When trigonal BInSb2 in P3m1 is calculated with PET-MAD-S 1.6 (machine-learned potential), the atomic volume is 25.5 Å³ per atom.